Within PBEsol, a rutile-type TiO2–SiO2 superlattice with (100) interfaces (2 and 2 cation planes in turn, stress-free, space group Pmn21) (remark: not checked against measurements) is found to have a lowest zone-center optical phonon frequency of the 24-atom cell without LO-TO splitting of 123 cm-1 and a maximum zone-center optical frequency ω_max for the 24-atom cell excluding LO-TO splitting of 883 cm-1.
perovskite (BaTiO3)_8 containing 1 substitutional Ge at Ti positions (stress-free, space group R3m) was studied in PBEsol (remark: not checked against measurements), where its lowest zone-center optical phonon frequency of the 40-atom cell without LO-TO splitting equals 93 cm-1 and its maximum zone-center optical frequency ω_max for the 40-atom cell excluding LO-TO splitting equals 767 cm-1.
perovskite SrTiO3 ((110) film clamped to the lattice of SrRuO3, space group Cc) was studied in PBEsol (remark: not checked against measurements), where its lowest zone-center optical phonon frequency of the 20-atom cell without LO-TO splitting equals 30 cm-1 and its maximum zone-center optical frequency ω_max for the 20-atom cell excluding LO-TO splitting equals 820 cm-1.
Within PBEsol, anatase TiO2 with 1 Hf for Ti in 8 formula units ((101) film at +2% biaxial strain, space group P1) (remark: not checked against measurements) is found to have a lowest zone-center optical phonon frequency of the 24-atom cell without LO-TO splitting of 50 cm-1 and a maximum zone-center optical frequency ω_max for the 24-atom cell excluding LO-TO splitting of 824 cm-1.
Within PBEsol, a perovskite SrTiO3 supercell of 4 formula units with 2 Ti replaced by In and 1 O removed (lowest arrangement found, stress-free, space group Cm) (remark: not checked against measurements) is found to have a lowest zone-center optical phonon frequency of the 19-atom cell without LO-TO splitting of 40 cm-1 and a maximum zone-center optical frequency ω_max for the 19-atom cell excluding LO-TO splitting of 788 cm-1.
anatase TiO2 with 2 Ga for Ti and 1 O vacancy in 12 formula units (lowest arrangement found, stress-free, space group C2/m) was studied in PBEsol (remark: not checked against measurements), where its lowest zone-center optical phonon frequency of the 35-atom cell without LO-TO splitting equals 81 cm-1 and its maximum zone-center optical frequency ω_max for the 35-atom cell excluding LO-TO splitting equals 910 cm-1.